According to r2SCAN+U, Mg$_{5}$Ni$_{3}$Ta$_{4}$O$_{18}$ in P3, No. 143 has a density of 6.77 g/cm³ and an energy above competing phases of 13 meV/atom.
At the r2SCAN+rVV10 level, Pb$_{4}$MgSe$_{5}$ in C2/m, No. 12 shows a bulk modulus of 53 GPa.
According to r2SCAN meta-GGA, K$_{4}$Li$_{3}$Tl$_{2}$Ga$_{3}$F$_{18}$ in Immm, No. 71 has a density of 4.87 g/cm³, an energy above competing phases of 6 meV/atom and a cohesive energy of 4.17 eV/atom.
According to r2SCAN meta-GGA, Na$_{3}$O(OH) in Pnma, No. 62 has a formation energy of -1.36 eV per atom.
According to BEEF-vdW, ErScNi in Pnma, No. 62 has a density of 7.20 g/cm³ and a states at Fermi level of 1.07 per eV per atom.
According to r2SCAN meta-GGA, Sb12SiO20 in I23 has a computed band gap of 2.75 eV.
At the r2SCAN meta-GGA level, In2O3 in Pbcn shows a net magnetic moment of 0.00 μB per atom.
At the r2SCAN+rVV10 level, Rb2PrTe2Br in P-3m1 (remark: 4f moments left out) shows a net magnetic moment of 0.00 μB per atom.
According to r2SCANh, CuZn7Ta16O48 in C2/m has a computed band gap of 2.58 eV.
At the r2SCAN meta-GGA level, Sc$_{4}$N$_{3}$ in R-3m, No. 166 shows an elongation of the equilibrium shape of 1, a flatness of the equilibrium shape of 1.08, a mean surface energy of the equilibrium shape of 1.39 J/m² and a formation energy of a 5 nm particle of -1.711 eV per atom.
According to r2SCAN meta-GGA, Ca$_{2}$GaAl$_{3}$O$_{8}$ in Pm, No. 6 has a volume of 10.6 Å³ per atom.
At the HSE06 hybrid DFT level, BeAs$_{2}$O$_{6}$ in C2/c, No. 15 shows a computed least direct gap of 5.46 eV.